Calculated properties

- ScNiIrSn (F-43m): DFT-HSE06 computed least direct gap 0.68 eV
- triclinic C6H6AgClN4O4 (P-1, no. 2): r2SCAN+rVV10 computed least direct gap 3.93 eV
- monoclinic BeGeAsP (Cc, no. 9): DFT-HSE06 computed least direct gap 1.73 eV, computed band gap with spin-orbit coupling 1.33 eV
- monoclinic C11H14Cl3NO6 (P21, no. 4): DFT-HSE06 computed least direct gap 5.51 eV, computed band gap with spin-orbit coupling 5.49 eV
- monoclinic La2Br5Cl (Pm, no. 6): DFT-HSE06 computed least direct gap 4.72 eV, computed band gap with spin-orbit coupling 4.56 eV, computed least direct gap with spin-orbit coupling 4.56 eV
- triclinic C7H12N2O2 (P-1, no. 2): DFT-HSE06 computed least direct gap 6.27 eV, computed band gap with spin-orbit coupling 6.14 eV
- triclinic C9H10ClCuNO3P (P-1, no. 2): DFT-HSE06 computed least direct gap 3.43 eV, computed band gap with spin-orbit coupling 3.41 eV
- orthorhombic PbCuScS3 (Cmcm, no. 63): DFT-HSE06 computed least direct gap 2.36 eV, computed band gap with spin-orbit coupling 1.74 eV, computed least direct gap with spin-orbit coupling 2.26 eV